Calculated properties

formula	space group	system	theory	result
rhombohedral Al9PtMo2	R3	-	TASK	density of states within about 0.4 eV of the Fermi level 0.342 states/eV per atom
orthorhombic Ru5Nb2Ta	Pbam	(100) slab, 13.5-Å-thick slab	HSE06	calculated band gap 0.00 eV